- thulium copper oxide (Tm₂CuO₄) (space group I4/mmm, #139): DFT-r2SCAN (remark: 4f moments left out) largest atomic moment 0.48 μB, magnetisation 0.00 T, lead of parallel spins over the best other order -46 meV per magnetic atom
- Sr-Pt compound Sr₂Pt (space group Fm3̄m, #225), wavelength: 633, thickness: 10: DFT-PBEsol yellowness b* 38, chroma C* 40, share of sunlight that a flat surface absorbs 44 %, share of daylight that a film 10 nm thick passes 48 %, width of the hyperbolic range of photon energy 0.00 eV